Compound, Case, Functional, Remark, Result
an O vacancy with added 2 H near the interface of SiO2 on the polar faces of GaN, "1.4 Å into the amorphous SiO2 from interface 2, the N face, (000-1), of GaN against SiO2", r²SCAN, one site in one model; includes a wider rearrangement of the stack; not checked against measurements, binding energy (positive if bound) relative to 2 free H atoms (charge +2 before and after) 4.60 eV; binding energy (positive if bound) relative to 2 free H atoms (Fermi level at mid-gap of GaN) 4.60 eV
monoclinic Ga2O3, "nearest-neighbor N_{O}–S_{O} pair, charge +1, on the O site with 3 Ga at 1.84 to 1.94 Å, atom: S with 1 N at 1.73 Å and 3 Ga at 2.26 to 2.31 Å, part of the defect", PBEsol ΔSCF on r2SCAN geometries, "such values missed their lab check, which had only other elements", core-level S 2p binding-energy shift (relative to S on O's site at charge 0) 2.71 eV